First-principles data

With r2SCAN on HSE06 geometries, we obtain for Ba substituting for Zr (Ba_Zr) in monoclinic zirconia (charge -1, spin 1/2, about C1 symmetry, nucleus: Zr with 7 O at 1.99 to 2.36 Å, 2.29 Å from the atom with the most spin) (remark: this charge is never the stable one) a quadrupole coupling eQVzz/h of ⁹¹Zr of -44.4 MHz and a net spin on the atom (in its Voronoi cell) of -0.013 electrons.